Calculated properties

Ti4B3C (space group Pm-3m)
functional: r²SCAN
density of states within about 0.2 eV of the Fermi energy: 0.484 states/eV per atom

ZnFe (space group #123)
functional: MS-PBEl
density of states within about 0.2 eV of the Fermi energy: 0.395 states/eV per atom
⟨v$_F$⟩: 5.686 10⁵ m/s
spin polarisation of the electronic states near the Fermi level: -27.23 %
largest local magnetic moment (spin contribution): 2.511 μ_B

Nb$_6$Ta (space group #139)
functional: mBEEF
density of states within about 0.2 eV of the Fermi energy: 1.534 states/eV per atom

HfO (space group P-62m), -3% uniaxial strain along [11-20], other dimensions held
functional: GGA-PBEsol
density of states within about 0.2 eV of the Fermi energy: 0.028 states/eV per atom
E$_{strained}$ − E$_{unstrained}$: 13.98 meV atom⁻¹
uniaxial normal stress (compression negative): -12.46 GPa

Fe$_3$Mn (space group #51), uniaxial strain ∥ [100]: +4.5%, transverse dimensions constant
functional: HSE
density of states within about 0.2 eV of the Fermi energy: 0.372 states/eV per atom
spin polarisation of the electronic states near the Fermi level: -50.43 %
largest local magnetic moment (spin contribution): 3.650 μ_B

In$_5$CuNi$_2$ (space group #44)
functional: rMS-RPBEl
density of states within about 0.2 eV of the Fermi energy: 0.472 states/eV per atom

In$_2$PdLaSi (space group #107), strained +5.4% in shear between [001] and [100]
functional: r²SCAN
density of states within about 0.2 eV of the Fermi energy: 0.286 states/eV per atom
E$_{strained}$ − E$_{unstrained}$: 8.993 meV atom⁻¹
τ: 2.373 GPa

AuV (space group #123)
functional: SCAN
density of states within about 0.2 eV of the Fermi energy: 1.198 states/eV per atom
⟨v$_F$⟩: 3.474 10⁵ m/s